DFT results

Task: estimate the DFT-r2SCAN result for RbSn2(PO4)3 (space group R-3).
Answer: mean linear thermal expansion at 300 K in the full quasi-harmonic approximation by r2SCAN 7.1 10⁻⁶/K, share of the positive part of the expansion at 300 K that modes with a negative Grüneisen parameter cancel, by r2SCAN 7 %, lowest thermal expansion in any direction at 300 K by r2SCAN 2.1 10⁻⁶/K, highest thermal expansion in any direction at 300 K by r2SCAN 9.5 10⁻⁶/K and thermal expansion along the least expanding axis at 300 K by r2SCAN 2.1 10⁻⁶/K

Q: What does DFT-r2SCAN give for Zr₂N₂S (space group P6₃/mmc, hexagonal)?
A: The hole mass in the heaviest direction is 0.57 mₑ, the holes' distance to the next band at their edge is 0.86 eV, the electrons' least distance to the next band, among the states near their edge is 0.38 eV and the holes' least distance to the next band, among the states near their edge is 0.70 eV.

Q: What does DFT-HSE06 give for KZn4As3 (space group R-3m)?
A: The calculated band gap is 0.69 eV.

Q: What does DFT-r2SCAN give for rubidium titanium fluoride (RbTiF₅) (space group Pmmn, orthorhombic)?
A: The energy above competing phases is 47 meV/atom.